Computed values

| Formula | Space group | Case | Functional | Remark | Result |
|---|---|---|---|---|---|
| one bromine atom incorporated on the iridium sublattice of IrAl at 2.3 Å below the Al/Ir-terminated (110) face | - | - | r2SCAN+rVV10 on rescaled rev-vdW-DF2 geometries | the same calculation in rev-vdW-DF2 missed its lab check on pure metals | incorporation energy of Br in place of Ir (Br supplied by gaseous HBr minus ½ H2, displaced atom going to crystalline Ir) 5.33 eV; segregation energy ΔE_seg referenced to a like site 4.4 Å beneath the surface (negative values favour this site) -1.45 eV |
| a-HfO2 (6.7 OH/nm²) | - | reaction O-H* + HfCl4 → O-HfCl3* + HCl at a full inhibitor layer of (dimethylamino)trimethylsilane (bound by SiMe3(NMe2) + H* → SiC3H9* + C2H7N; 2.5 per nm²), 1.19 nm² cell | r2SCAN+rVV10 | one patch of a glass that a learned potential made | H–Cl distance of the forming or breaking bond in the activated complex 1.37 angstrom; Hf–O distance of the forming or breaking bond in the activated complex 2.09 angstrom; O–H distance of the forming or breaking bond in the activated complex 1.55 angstrom; Hf–Cl distance of the forming or breaking bond in the activated complex 2.92 angstrom |
| single Cu atom on freestanding h-BN monolayer with a 21.8° tilt grain boundary of pentagon-heptagon (5-7) pairs containing N-N bonds | - | - | r2SCAN+rVV10 | this method missed its lab check | binding energy at the global-minimum site with respect to the free atom, positive if bound 0.86 eV; saddle-point energy for permeation relative to the free atom 1.05 eV; ΔE at the most stable site vs. bulk Cu 3.28 eV; transition-state energy for passing through the sheet, relative to bulk Cu 5.19 eV; energy relative to an adatom on the pristine sheet at its deepest site -0.28 eV; energy relative to an adatom on the pristine sheet at the transition state for passing through 1.63 eV |
| SiO2/Si(111) | - | Si atom (bonded to 4 O at 1.60 to 1.63 Å; 1.7 Å into the amorphous SiO2 from the interface) in a stack | HSE06 ΔSCF | atoms' shifts narrowly missed their lab check; one small model of the interface; the frozen core made Si's shifts 12% too large in test molecules; includes this model's interface dipole | Si 2p chemical shift from the average binding energy in the bulk-like region of the elemental Si 3.32 eV |
| Si–Cl bond-breaking reaction of SiCl2(OH)-Cl with HF in water | - | 3 further explicit waters, etchant at 1 mol/L, associative path | r2SCAN-D4/SMD//B3LYP-D4 | this method missed its lab check; the change with temperature is unreliable | log10 of the Eyring rate constant per bond (s⁻¹) at 80 °C and 1 M etchant 5.3 |
| V_O in low-density a-InGaZnO4 (4.75 g/cm³) | - | mean over 3 sites with 3 In around the O site, Fermi level at the conduction band minimum, against ½O2 | DFT-HSE06 | a learned potential made the glass; not checked against measurements | formation energy at charge +2 4.12 eV |
| α-quartz SiO2 | P3221 | Zr_Si defect | DD-RSH-CAM | a further charge may be stable; the carriers may be the host's own | lowest thermodynamically stable charge state -2 e |
| hydrogen-passivated Si(100)-2×1 surface with a single H on every dimer atom | - | N atom (in N2, which has no bond to the surface; bonded to N; one of 2 alike) of reacted N2O (split into N2 (with no bond to the surface) and O (on Si)), coverage 0.85 per nm² | HSE06 ΔSCF on r2SCAN+rVV10 geometries | not checked against measurements; other products may be lower; less sure, as electrons probably drifted into a level that the hole pulls down; a charge-transfer final state, so the main line may lie higher | N 1s XPS chemical shift referenced to the N-bonded N atom of gas-phase N2O -2.26 eV |
| Ca-Hf co-doped wurtzite AlN with 16.7% Ca and 16.7% Hf on the cation sites | - | stress-free, one quasi-random Al32Ca8Hf8N48 cell | DFT-r2SCAN | - | ε⊥(0) relative to c at fixed strain 9.68; static relative permittivity εr along c at constant strain 12.86 |
| the reaction PH2* → PH* + H* on Rh(111) | - | - | rev-vdW-DF2 | this method missed its lab check; the saddle is mainly another motion than the bond's breaking | barrier height from the adsorbed reactant to the transition state 0.08 eV |
| Al5Mo | R-3c | Mo_Al defect, the 12c Al site | RPBE + defect scattering theory | not checked against measurements | isotropic average of the dilute-limit defect resistivity per at.% 53.3 μΩ cm per at.% |
| Ge | Fd-3m | slip by 1/2[1-10] on (111), in the shuffle set, under 3% tensile strain along the plane's normal, counting the work against that constant stress | DFT-r2SCAN | not checked against measurements | γ_usf, relaxed parallel as well as perpendicular to the slip plane 1361 mJ/m²; position of the unstable stacking fault as a fraction of the slip vector (normal and lateral relaxation) 0.5 |
| H-passivated Si0.75Ge0.25(001)-2×1, except at the reaction site, pseudomorphic to Si with −1.0% in-plane strain | - | reaction Si2H6(g) → SiH3* + SiH3* (dissociative adsorption; SiH3 goes to the Si atom and SiH3 to the Ge atom) at the two atoms of one dimer (bare Si and bare Ge), 2.36 nm² cell | rev-vdW-DF2//r2SCAN+rVV10 | not checked against measurements; one random arrangement of the alloy | reactant adsorption energy (negative if bound) -0.43 eV; reaction energy relative to the separated reactants -2.12 eV |
| the La adatom on Si-terminated ThSi2-type LaSi2(101) | - | ideal cut | PBEsol + transition-state theory with r2SCAN vibrations | the same calculation in r2SCAN missed its lab check on pure metals' adatoms; its lowest form is Si vacancy plus Si adatom plus La adatom; a lower path may exist; a lower form of the defect may exist; another, rearranged cut of this plane is lower; this ideal face wouldn't be stable in equilibrium | log10 of the single-defect diffusivity in the [010] direction in cm² s⁻¹ at 300 °C -19.1; log10(δD_s / cm³ s⁻¹) at 100 °C along [010], stoichiometric crystal -38.5; log10(δD_s / cm³ s⁻¹) at 300 °C along [010], stoichiometric crystal -28.7; log10(δD_s / cm³ s⁻¹) at 400 °C along [010], stoichiometric crystal -25.9 |
| one Pb atom on free-standing graphene with a trivacancy | - | - | RPBE on r2SCAN+rVV10 geometries | the same calculation in r2SCAN+rVV10 missed its lab check | binding energy at the global-minimum site with respect to the free atom, positive if bound 3.18 eV; saddle-point energy for permeation relative to the free atom -0.83 eV; energy relative to an adatom on the pristine sheet at its deepest site -3.21 eV; energy relative to an adatom on the pristine sheet at the transition state for passing through -0.86 eV |
| LaMo6S8 | R-3 | r2SCAN structure | HSE06 + Boltzmann transport with a constant mean free path | the same calculation in r2SCAN missed its lab check; so anisotropic that a polycrystal's value can lie far from the mean | apparent carrier concentration from the magnitude of the mean Hall coefficient at 295 K 0.396 ×10²² cm⁻³; Hall mobility at 295 K normalized to a 1 nm mean free path 3.21 cm² V⁻¹ s⁻¹ |
| gas-phase Rh(C2H4)⁺ production via e⁻ + Rh(C2H4)2 → Rh(C2H4)⁺ + C2H4 + 2e⁻ | - | - | B2GP-PLYP-D3(BJ)//ωB97X-D3(BJ) | not checked against measurements | thermochemical reaction threshold ΔE(0 K) 8.75 eV |
| single Ag atom on free-standing ML 1H-MoS2 with a pair of nearest-neighbour vacant S columns | - | - | rev-vdW-DF2 on r2SCAN+rVV10 geometries | not checked against measurements | through-plane migration barrier across the sheet from the landing site 3.02 eV |
| α-Al2O3(0001) (initially bare) after replacement of 7.3 O/nm² with 2 F per O | - | 1.37 nm² cell | r2SCAN+rVV10 | a rebuilt layer, which a real surface needn't reach; from a provisional projection | initial-state average ICOHP of the back bonds to O left unbroken, for surface Al that gains 1 added F neighbors -4.73 eV; ⟨ICOHP⟩ of intact Al–O backbonds, after modification, surface Al with 1 added F -4.83 eV |
| [Ni(CH2N5)2(H2O)4] in aqueous solution | - | octahedral, triplet, ligand bound by 2 ring N; ligand, in any protonation state: 5-aminotetrazolate | ωB97M-V/SMD//B3LYP-D4 with no outer waters | - | E_HOMO -8.691 eV; E_LUMO (possibly a diffuse state) 0.696 eV; continuum solvation energy -175.0 kJ mol⁻¹; molecular dipole moment 11.90 D |
| gas-phase reaction GaBr3(OMe2) → GaBr3 + Me2O | - | - | ωB97M(2)//PBE0-D3(BJ) | this method missed its lab check | ΔH_diss(298 K) of the bond 97.1 kJ mol⁻¹ |
| O-site F dopant in amorphous InGaZnO (In/Ga/Zn = 1/3/6) | - | at an O site originally bonded to Ga at 1.83 Å, Zn at 1.94 Å, Zn at 1.94 Å, Zn at 2.40 Å, Fermi level at the conduction band minimum, against ½F2 and ½O2 | HISS | a learned potential made the glass; not checked against measurements; one site in one model | formation energy at charge +1 -0.10 eV; formation energy at charge -1 0.41 eV |
| the gas-phase dissociative electron attachment e⁻ + TaCl4(NH2) → TaCl4 + NH2⁻ | - | - | ωB97M-V//ωB97X-D3(BJ) | not checked against measurements | thermochemical reaction threshold ΔE(0 K) 2.91 eV |
| LuPdGa2 | Cmcm | r2SCAN structure, axes a < c < b | r2SCAN + spin-orbit coupling | - | areal ballistic conductance for transport normal to the (111) plane 0.514 ×10¹⁵ S/m² |
| polar Pca2₁ phase of HfO2 with 3.12 cat.% Sr and compensating vacancies on 1.56% of O sites | - | (001) film at +3% biaxial strain, one quasi-random Hf31SrO63 cell, uniform polarization reversal with oxygen crossing the cation planes, through Pbcm | DFT-PBEsol | not checked against measurements | ΔEsw (switching barrier) 169.4 meV per formula unit; ΔE between final and initial polarization states, E_final − E_initial, with dopants kept on their original sites 0.0 meV per formula unit; Psp (half the switching charge along c) 72.5 μC cm⁻² |
| Pd3In | Pm-3m | r2SCAN structure | LAK | - | average carrier speed at the Fermi level 6.48 ×10⁵ m/s |
| amorphous indium gallium zinc oxide with an atomic ratio of In:Ga:Zn = 2:1:1 | - | Ga atom (bonded to 5 O; 3.97 Å from the defect) at an O vacancy holding one H (charge -1; as H on metal; the missing O was bonded to 3 In and 1 Zn; nearest metals Ga at 1.6 Å, In at 1.7 Å, In at 2.4 Å, Zn at 3.0 Å and In at 3.6 Å) | DFT-r2SCAN | not checked against measurements; a learned potential made the glass; metals trap two of the electrons, and in HSE06 such forms are almost never as stable as charge +1; without the cell's charged background, about 0.2 eV higher per unit of positive charge; with the core hole its sign may differ | initial-state contribution to the Ga 1s binding energy shift from the average over Ga atoms in the defect-free film 0.22 eV; defect-induced initial-state shift in the Ga 1s binding energy of the same atom 0.00 eV |
| SrTiO3-based perovskite alloy with 2 La on the Sr sublattice and 2 Al on the Ti sublattice per 8 formula units | - | one quasi-random cell, stress-free, space group Amm2, pseudocubic axes a ≤ b ≤ c | DFT (LDA) | the same calculation in r2SCAN+rVV10 missed its lab check; functionals disagree on whether it's polar; omits the quantum motion that keeps real SrTiO3 non-polar | wavenumber of the soft transverse optical phonon polarised along a 79 cm⁻¹; soft-mode frequency (E ∥ b) 103 cm⁻¹; soft TO mode frequency for E ∥ c 103 cm⁻¹; proportion of the ionic dielectric response along a arising from the soft phonon 0.77; soft-mode fraction of the ionic dielectric tensor component ε_ion,bb 0.13; soft-mode fraction of the ionic dielectric tensor component ε_ion,cc 0.13 |
| one Zr atom on defect-free freestanding single-layer 1T-PtSe2 | - | at the transition state for passing through | r2SCAN+rVV10 | the spin state depends on the k-mesh | Zr magnetic moment (Hirshfeld) 0.86 Bohr magnetons; N↑ − N↓ 2 Bohr magnetons |
| EtI adsorbed on bare Co(0001) | - | coverage 1.19 per nm², intact | rev-vdW-DF2 | the same calculation in r2SCAN+rVV10 missed its lab check; at best metastable, as a reacted form is lower in r2SCAN+rVV10 | electronic adsorption energy ΔE_ads, exothermic negative -1.06 eV |
| gas-phase reaction SnH3(NCO) → SnH2 + HNCO | - | - | PBE0-D3(BJ) | - | imaginary frequency of the transition state (absolute value) 1322 cm⁻¹; breaking Sn-H bond length in the transition state 1.791 angstrom; breaking Sn-N bond length in the transition state 2.274 angstrom; r‡(N···H), forming 1.462 angstrom |
| clean Ru(0001) | - | reaction Ru(EtCp)2 → C14H17Ru* + H* (by C-H scission; Ru(EtCp)2 = bis(ethylcyclopentadienyl)ruthenium) at a full inhibitor layer of aniline (bound by aniline → C6H6N* + ½ H2; 1.9 per nm²), less one molecule per cell,, 1.57 nm² cell | optB88-vdW//r2SCAN+rVV10 | not checked against measurements | ΔETS (vs. separated reactants) -1.11 eV; energy barrier with respect to the adsorbed state 0.53 eV; shift of the transition-state energy by the inhibitor, inhibited less uninhibited surface, each at its best site 0.57 eV; reaction energy from the separated reactants to the adsorbed products -1.83 eV |